DFT results

Task: estimate the r²SCAN-D4//ωB97X-D3(BJ) result for gaseous Sc(OMe) (name: methoxoscandium).
Answer: Eel(S = 1) − Eel(S = 0) 0.13 eV

Q: What does ωB97M-V/SMD//B3LYP-D4 give for the SiON wet-etch step in which HF and H3O⁺ jointly cleave the Si-N bond of the model cluster Si(OSiH3)3-NHSiH3 in water (associative reaction path, 1 M etchant as a preformed complex, 3 added explicit waters) (remark: this method missed its lab check; ωB97M-V's Si-N barriers are far below those from measured etch rates)?
A: The gas-phase electronic energy term in the Gibbs free energy barrier ΔG‡ at 25 °C is -108.2 kJ/mol, the implicit solvation term in ΔG‡ (25 °C) is 67.1 kJ/mol, the ΔZPVE term in ΔG‡ (25 °C) is 14.9 kJ/mol, the thermal enthalpy part of the Gibbs energy barrier at 25 °C is -0.7 kJ/mol and the −TΔS contribution to ΔG‡ at 25 °C is 61.4 kJ/mol.

Q: What does ωB97M-V/SMD//B3LYP-D4 give for the aqueous cleavage of the Si-C bond of Si(OH)3-C2H5 (a cluster model of a low-k film, as made or after a plasma) by water (3 further explicit waters, in pure water, dissociative path) (remark: this method missed its lab check)?
A: The ΔGRC relative to isolated reactants (T = 25 °C) is 14.6 kJ/mol, the Gibbs energy of the first transition state relative to the separated reactants (Si-C breaks and 3 H transfers, 25 °C) is 205.5 kJ/mol, the intermediate-state free energy ΔG measured from the separate reactants at 25 °C (bond ruptured, nothing bound in its place) is 118.8 kJ/mol and the ΔG(separated reactants → product complex) at 25 °C is -76.7 kJ/mol.

Task: estimate the hybrid DFT (HSE06) result for an interstitially incorporated O2 molecule in amorphous InGaZnO4 prepared by melt quenching at 3 K/ps (at the edge of a void, where it stays an S = 1 O2 molecule at net charge 0, neither O attached to a metal atom) (remark: a learned potential made the glass; not checked against measurements, and a related check on crystals missed; one site in one model).
Answer: correlation energy U 0.30 eV